Computed values

[r2SCAN-D4//PBE0-D3(BJ)] gas-phase reaction CuCl(CNMe) → CuCl + CNMe, CNMe: methyl isocyanide (remark: this method missed its lab check): bond dissociation enthalpy at 298 K = 257.7 kJ/mol
[ωB97M(2)//PBE0-D3(BJ)] gas-phase reaction Nb(OH)5 → Nb(OH)4 + OH (remark: not checked against measurements): bond dissociation enthalpy at 298 K = 414.2 kJ/mol